Simulation summary

[DD-PBE0 on HSE06 geometries] Ge-I, Al–S defect pair (AlGe–SGe), at the measured lattice, charge 0, spin 1/2, about C3v symmetry, nucleus: Ge with 4 Ge at 2.45 Å, 7.92 Å from the atom with the most spin, mean of 6 alike (remark: the cell is far too small for this state; sensitive to the k-mesh; the isotropic part lacks core polarization): isotropic ⁷³Ge hyperfine coupling a = -12.4 MHz, axial ⁷³Ge hyperfine coupling b (A∥ = a + 2b) = -0.23 MHz
[DD-PBE0 on HSE06 geometries] alpha-quartz GeO2, Hf at the Ge position (HfGe), charge +1, spin 1/2, about C1 symmetry, nucleus: Ge with 4 O at 1.71 to 1.85 Å, 1.85 Å from the atom with the most spin (remark: the isotropic part lacks core polarization): isotropic ⁷³Ge hyperfine coupling a = 11.4 MHz, axial ⁷³Ge hyperfine coupling b (A∥ = a + 2b) = 0.41 MHz